DFT results

When barium titanium tin oxide (Ba<sub>2</sub>TiSnO<sub>6</sub>) (space group P4/mmm, tetragonal) is calculated with rigid-ion Morse (force field) (remark: without LO-TO splitting), the ω<sub>max</sub>(Γ) is 717 cm⁻¹.